[r2SCAN + spin-orbit coupling] C36H34O4 in No. 2: valence-band spin splitting Δv = 0.00 meV, k-linear spin-splitting coefficient of the valence band = 0.00 eV Å, spin splitting of the conduction band = 0.00 meV, conduction-band spin-splitting coefficient α = 0.00 eV Å
[r2SCAN + spin-orbit coupling] ZnSeO4 (zinc selenate) in No. 31: valence-band spin splitting Δv = 0.00 meV, spin splitting of the conduction band = 0.00 meV